Calculated properties

LDA predicts that MnFePtNi in Pmmm (+2.4% (001) biaxial strain, out-of-plane dimension fixed) has a total magnetic moment per atom of 0.0 Bohr magnetons per atom.
PBEsol predicts that Li4MnCo3O8 in R-3m ((0001) biaxial strain, ε = -1%) has a total magnetic moment per atom of 0.1 Bohr magnetons per atom.
PBE predicts that W3VS5Se3 in P3m1 has a total magnetic moment per atom of 0.1 Bohr magnetons per atom.
LAK gives HfNb2CrC4 in R3m (remark: doubtful: the run may have ended in a false, metastable or unconverged electronic or spin state) a total magnetic moment per atom of 0.0 Bohr magnetons per atom.